Computed values

r2SCAN gives W at the Ti position in Sc3Ti2TaN6 (C2/m) (1 in 6) a substitution energy E_sub of 3.45 eV.